Crystal & Symmetry & Functional & Width of hyperbolic range [eV] & Mean interband ε2 from 800 to 2500 nm \\
\hline
Th$_3$CmO$_8$ & R$\bar{3}$m, no. 166 & DFT (r2SCAN) & 0.20 & 0.60 \\